DFT results

Q: What does r2SCAN give for (2/3 CN + 1/3 As)/3C-SiC(111) (Si face, ε = −1%)?
A: The ionisation potential is 9.85 eV and the electron affinity is 8.21 eV.

Q: What does RPBE give for the (100) surface of Co5Ir3P4 [P-43m]?
A: The DFT (RPBE) adsorption energy for N* is -0.82 eV, the DFT (RPBE) adsorption energy for O* is -0.08 eV and the difference in energy of adsorption (N minus O) at the GGA-RPBE level is -0.74 eV.

Q: What does DFT (r2SCAN) give for ZrNi2P2 [P-3m1] (remark: the magnetic order is undecided)?
A: The magnetization M is 0.1 μB/atom.

Task: estimate the PBEsol result for Si: silicon with 2 B added and 3 Si removed, in charge state −1, structure cb8daf.
Answer: ΔE vs. initial structure -0.19 eV

Q: What does DFT (r2SCAN) give for ordered Cd0.6Zn0.4Cl2 [R-3m, rhombohedral]?
A: The magnetization M is 0.0 μB/atom.

Task: estimate the DFT (r2SCAN) result for ScAgS2 [Cm, monoclinic].
Answer: volumetric mass density 4.60 g/cm³, E_hull (compound itself excluded from the hull) 36 meV/atom and atomization energy per atom 4.59 eV/atom

Task: estimate the DFT (r2SCAN) result for cubic K2SiH6 [Fm-3m, cubic].
Answer: magnetization M 0.0 μB/atom

Q: What does r2SCAN give for WS2, doped with 10^20.7 cm⁻³ Nb, grown at 1100 °C with anion share 0.8 (remark: in holes, at the solubility limit)?
A: The log10 of the maximum achievable doping in cm⁻³ is 20.87.